* scandium aluminum oxide ScAlO3 (space group Imma, orthorhombic): PBEsol bulk modulus 205 GPa; vs experimental value: ScAlO3 (GdFeO3-type perovskite, Pnma): bulk modulus = 218 GPa (isothermal, from high-pressure compression)
* yttrium indium nitride YInN2 (space group P-3m1, trigonal): PET-OMat-S (machine-learned potential) bulk modulus 155 GPa
* titanium molybdenum nitride TiMoN2 (space group P-3m1, trigonal): PET-OMat-S (machine-learned potential) bulk modulus 298 GPa
* Pd4SiGe3 (space group Pm, monoclinic): MACE-MPA-0 (machine-learned potential) bulk modulus 116 GPa
* yttrium aluminum oxide YAlO3 (space group R-3, rhombohedral): MACE-MPA-0+D3(BJ) (machine-learned potential) bulk modulus 178 GPa; vs experimental value: YAlO3 (Pnma): bulk modulus = 200.4 GPa
* cadmium scandium tin oxide CdSc2SnO6 (space group P-6m2, hexagonal): LDA bulk modulus 150 GPa
* Mg2PBr (space group R3m): vdW-DF-cx bulk modulus 29 GPa
* TiNb3C2N2 (space group P-6m2): PBE bulk modulus 290 GPa
* HfPtSi (space group F-43m): PBE bulk modulus 163 GPa
* macedonite (PbTiO3): PBEsol (remark: doubtful) bulk modulus 81 GPa; vs experimental value: bulk modulus = 81.56 GPa
* wurtzite InAs: PET-OMAD-S+D3(BJ) (machine-learned potential) bulk modulus 59 GPa; vs experimental value: InAs (F-43m): bulk modulus = 58 GPa (300 K)
* Zn4GeSiO8 (space group P3m1): rigid-ion Morse (force field) bulk modulus 115 GPa